Q: What does rev-vdW-DF2 give for surface decomposition of SiH2CH3* to SiHCH3* + H* on the Si termination of TiSi2(111) in the C54 phase?
A: The stretched Si-H bond length in the TS geometry (bond breaking) is 2.02 Å, the abs(ν_imag) at the TS, rigid slab is 53 cm⁻¹, the net Bader charge of the adsorbate at the transition state is -0.35 e and the ΔZPE‡ (forward) is -0.06 eV.

Task: estimate the rev-vdW-DF2 result for the reaction Si3H8* + Cl* → SiH3SiH2SiH2* + HCl* on Ni/Si-terminated NiSi(111).
Answer: stretched Si-H bond length in the TS geometry (bond breaking) 2.00 Å, H-Cl separation at the saddle point for the nascent bond 1.67 Å, abs(ν_imag) at the TS, rigid slab 836 cm⁻¹, net Bader charge of the adsorbate at the transition state -0.31 e and ΔZPE‡ (forward) -0.09 eV

Q: What does rev-vdW-DF2 give for the dissociation of adsorbed SiHCl2 into adsorbed SiCl2 and H on Mo(110) (remark: further bonds break past the saddle)?
A: The stretched Si-H bond length in the TS geometry (bond breaking) is 2.11 Å, the abs(ν_imag) at the TS, rigid slab is 630 cm⁻¹, the net Bader charge of the adsorbate at the transition state is -0.70 e and the ΔZPE‡ (forward) is -0.08 eV.